- Zn2CdAl3Bi3Te3 in Cm: HSE06 E_form -0.31 eV/atom
- RbKPdBrCl3 in Pm: PET-MAD-S 1.6 (machine-learned potential) E_form -1.60 eV/atom
- Fe2Ni in Cmmm: PBEsol E_form 0.03 eV/atom
- ErSc3In2N6 in P3m1: PET-OMat-S (machine-learned potential) E_form -1.18 eV/atom
- ZrTi5Te4 in Cmmm: rVV10 E_form -0.50 eV/atom
- Be2Nb in P6/mmm: HSE06 E_form -0.24 eV/atom; vs measured: Be2Nb (Fd-3m): formation enthalpy = -14.6 kcal/mol (298 K)
- MgTiRu2 in P4/mmm: optB88-vdW (remark: doubtful: it includes the strain energy of another functional's geometry) E_form -0.39 eV/atom
- Cu3In in I4/mmm: r²SCAN+rVV10 E_form 0.00 eV/atom
- Au2ZnGeTe4 in I-4: BLYP E_form -0.23 eV/atom
- LaAgMg3In2 in P-4m2: HSE06 E_form -0.29 eV/atom
- HgIn4P4Se in R3m: PET-OMat-S (machine-learned potential) E_form -0.23 eV/atom
- Cs3AgTe in P63/m: r²SCAN+rVV10 (remark: doubtful: it includes the strain energy of another functional's geometry) E_form -0.70 eV/atom
- Ag2SiSe3 in P21/c: r2SCAN E_form -0.34 eV/atom
- HfPtS3Se in Cm: r²SCAN+rVV10 (remark: doubtful: it includes the strain energy of another functional's geometry) E_form -1.17 eV/atom
- Pb3ZnSTe3 in Amm2: PET-OMAD-S (machine-learned potential) E_form -0.35 eV/atom
- Hf2PtSSe5 in P3m1: r²SCAN+rVV10 E_form -1.23 eV/atom
- BeZn3SeTe3 in Cm: r2SCAN E_form -0.58 eV/atom
- HfCu3Se3S in R3m: PBEsol E_form -0.54 eV/atom
- Cs4TlF5 in I4: r²SCAN-L E_form -2.57 eV/atom
- LiSr2CuAs2 in P-6m2: PET-MAD-S 1.6 (machine-learned potential) E_form -1.08 eV/atom
- YNiZnSi2 in I-4m2: mBEEF E_form -0.63 eV/atom
- LaAlS2 in Pmn21: PET-OMat-S (machine-learned potential) E_form -1.46 eV/atom
- CsK4ClI4 in Immm: PBEsol E_form -1.69 eV/atom
- TlInMo2O8 in P-3m1: PBEsol E_form -1.80 eV/atom